C18H12 (C2/c), at 1.5 GPa by rVV10 => electron effective mass 1.09 mₑ